{"compound": "B-substituted GaN in the layered hexagonal phase, kept flat, with B at 4.17% cation-site occupancy", "system": "in-plane lattice fixed to that of wurtzite (0001) at +3% biaxial strain, one Ga46B2N48 special quasirandom structure", "method": "r2SCAN+rVV10", "remark": "not checked against measurements", "energy relative to the wurtzite film [meV per formula unit]": 419.2}
{"compound": "SnPt2Y", "space_group": "P63/mmc, No. 194", "system": "geometry optimized at the r²SCAN level", "method": "PBEsol + Boltzmann transport with a constant mean free path", "remark": "the same calculation in r2SCAN missed its lab check; so anisotropic that a polycrystal's value can lie far from the mean", "apparent carrier density from the size of the mean Hall coefficient at 295 K [×10²² cm⁻³]": 2.24, "Hall mobility at 295 K per nm of mean free path [cm²/(V s)]": 1.93}
{"compound": "pristine Ru(0001)", "system": "F atom (bonded to Ta, and to Ru of the surface; one of 3 alike) of intact adsorbed TaF5, coverage = 0.99/nm2", "method": "PBEsol ΔSCF on r2SCAN+rVV10 geometries", "remark": "not checked against measurements", "core-level F 1s binding-energy shift (relative to F bonded to Ta in gaseous TaF5, 1.88 Å from its heavy neighbour, after adding the adsorbate-free surface's work function) [eV]": -2.93}
{"compound": "gas-phase reaction RuI4 → RuI3 + I", "method": "a collision-limit estimate on PBE0-D3(BJ)", "remark": "not checked against measurements", "log10 of an upper bound on the high-pressure rate constant in s⁻¹ (200 °C)": 0.2, "log10 of an upper bound on the high-pressure rate constant in s⁻¹ (300 °C)": 3.4, "log10 of an upper bound on the high-pressure rate constant in s⁻¹ (400 °C)": 5.6}
{"compound": "acetylacetone (enol) adsorbed on dried amorphous SiO2, with strained, exposed Si and 1.4 free OH per nm²", "system": "coverage 0.69 per nm², intact", "method": "RPBE-D3//r2SCAN+rVV10", "remark": "the same calculation in r2SCAN+rVV10 missed its lab check; one small patch, and a learned potential made the glass; the surface is metastable, as it has a lower form; at best metastable, as a reacted form is lower in r2SCAN+rVV10", "adsorption energy (negative if bound) [eV]": -1.44}
{"compound": "Si (Fd-3m) with B on 0.781% of the Si sites (3.9×10²⁰ cm⁻³)", "system": "periodic array of neutral dopants, at the undoped r2SCAN lattice, no spin-orbit coupling", "method": "HSE06 on r2SCAN geometries", "remark": "not checked against measurements", "Fermi level below the valence band edge (undoped host with as many holes in rigid bands) [eV]": 0.162, "density of states at the Fermi level (undoped host with as many holes in rigid bands) [per eV per cm³]": 3.7e+21}
{"compound": "gas-phase oxidative addition Rh(acac)(CO) + N2H4 → Rh(acac)(NH2)2(CO)", "system": "acac: acetylacetonate", "method": "PW6B95-D3(BJ)//ωB97X-D3(BJ)", "remark": "the same calculation in ωB97M-V missed its lab check on activation energies; spin-contaminated", "activation enthalpy at 298 K (from separated reactants, singlet path) [kJ/mol]": 39.9}
{"compound": "F segregant at the O-terminated Mo(110)/SiO2(0001) coincidence interface (SiO2 as α-quartz)", "system": "interfacial solute density of one atom per 1.19 nm², 17:6 surface cells in coincidence at 4.7°, SiO2 side strained by -0.9% and -4.3%", "method": "RPBE", "remark": "not checked against measurements; an idealized interface, with no sites tried inside the SiO2; the partner has distorted", "segregation energy from a substitutional site in bulk Mo (negative if bound) (most stable site) [eV]": -4.26}